Simulation summary

With r2SCAN, we obtain for Al on In's site next to Si on In's site in bixbyite In2O3 (Ia-3) (charge +1, C1 symmetry, local vibrational mode: the 7th highest of 8 found about its light atoms, mostly of atoms other than the defect's Si and Al, in a phonon gap) (remark: the structure may be metastable in r2SCAN; the defect has a further local mode, which wasn't calculated) a fractional contribution to the kinetic energy of the mode from one oxygen atom located 1.67 Å from the defect silicon of 0.02.
Calculations on the 11 O atoms (those within 4 Å of the defect) at an O vacancy holding one H (charge +1; as H on metal; the missing O was bonded to 1 In and 3 Zn; nearest metals Zn at 1.8 Å, Zn at 1.8 Å, Zn at 2.0 Å, In at 2.4 Å and Ga at 3.6 Å) in a-In–Ga–Zn–O with cation ratio In:Ga:Zn = 1:1:4 with r2SCAN (remark: not checked against measurements; a learned potential made the glass; without the cell's charged background, about 0.2 eV higher per unit of positive charge) yield an average initial-state O 1s core-level binding energy shift relative to the same atoms in the defect-free structure of 0.14 eV.
With CCSD(T)//ωB97X-D3(BJ), we obtain for the gas-phase dissociative ionization e⁻ + nacnac → CH3NC(CH3)CHC(CH3)N⁺ (rearranged) + CH3 + 2 e⁻ (parent molecule: the neutral radical of the N,N'-dimethyl-2,4-pentanediiminato ligand) (remark: not checked against measurements) an Eth (thermochemical, 0 K) of 8.49 eV.
With HSE06, we obtain for Pb on Zn's site in zinc-blende ZnSe (F-43m) an emission FWHM at 300 K for electron capture in charge state +1 of 0.32 eV.
With r2SCAN+rVV10//rev-vdW-DF2, we obtain for the reaction Hf(N(CH3)2)CpN* → HfCpN* + N(CH3)2* on Hf/N-terminated HfN(100) (remark: the same calculation in rev-vdW-DF2 missed its lab check) an activation energy from the adsorbed reactant of 1.34 eV.
Calculations on Ir diffusing along the (101̄1)[12̄10] STGB of hcp Ru with r2SCAN (remark: this method missed its lab check) yield an E_seg relative to the most stable bulk Ru site (negative = bound) of 0.00 eV.
Calculations on a carbon–vacancy defect pair (Cᵢ–V_Al) in tetragonal titanium trialuminide (I4/mmm, tetragonal) (V_Al at Wyckoff 4d, D0₂₂ (Al3Ti-type)) with PBEsol + defect scattering theory (remark: not checked against measurements) yield a Tr(Δρ0)/(3c) (c → 0) of 24.4 μΩ cm per at.%.
Calculations on an interstitial chlorine atom in tetragonal dititanium nitride (P4₂/mnm, tetragonal) (most stable site, Cl replaces N and kicks it off its lattice site, Cl bonded to 6 Ti, displaced N off-lattice, Cl referenced to Cl₂ gas) with r2SCAN (remark: not checked against measurements; the lowest interstitial has a host atom off its site, which may take a high barrier to reach; in the undisturbed crystal it would dissolve less, bind to vacancies more strongly and perhaps move faster) yield an E_sol (no ZPE) of 1.56 eV and a ZPE-corrected solution energy of 1.62 eV.
With r2SCAN, we obtain for sodium substituting for molybdenum in orthorhombic molybdenum mononitride (Pnma, orthorhombic) (chemical-potential range limited by precipitation of the pure elements or by vacancies forming spontaneously, without other compounds as competing phases) (remark: not checked against measurements; the perfect host can distort, which makes this less sure) a dissolution energy of Na from bulk Na (Mo-rich) of 0.76 eV and a dissolution energy of Na from bulk Na (N-rich) of -0.26 eV.
With LAK ΔSCF on r2SCAN geometries, we obtain for a Zn atom (with a share of the trapped electrons; neighbours O at 1.92 and 1.94 Å; nearest metal Zn at 2.39 Å; 1.74 Å from the defect) at an O vacancy with one H 3.9 Å away (charge -1; as H on metal; the missing O was bonded to 1 In and 3 Zn; the metals nearest to the vacant site are Zn at 1.5 Å, Zn at 1.7 Å, Zn at 1.8 Å, Zn at 2.6 Å and Zn at 2.9 Å) in In-Zn-O in the amorphous phase (In:Zn at. ratio 1:3) (remark: not checked against measurements; a learned potential made the glass; metals trap two of the electrons, and in HSE06 such forms are almost never as stable as charge +1; without the cell's charged background, about 0.2 eV higher per unit of positive charge) a ΔBE(Zn 2p) relative to the Zn mean in the defect-free film of 0.48 eV.
With binary-encounter-Bethe (BEB) theory on G0W0 levels//ωB97X-D3(BJ), we obtain for gaseous AsH(iPr) (name: hydrido(isopropyl)arsenic) (remark: not checked against measurements) a total EI cross section (10 eV) of 0.267 Å², a total EI cross section (12 eV) of 0.955 Å², a total EI cross section (15 eV) of 2.59 Å², a total EI cross section (20 eV) of 5.78 Å², a total EI cross section (30 eV) of 10.2 Å² and a total EI cross section (50 eV) of 13.3 Å².
With rev-vdW-DF2, we obtain for a 4-atom Zn cluster on hydroxylated monoclinic HfO₂(1̄11), with 2.3 terminal OH and 2.3 bridging OH per nm² (not reacted with the substrate) (remark: the same calculation in r2SCAN+rVV10 missed its lab check) a heaped or upright minus flat-lying energy difference of -0.10 eV.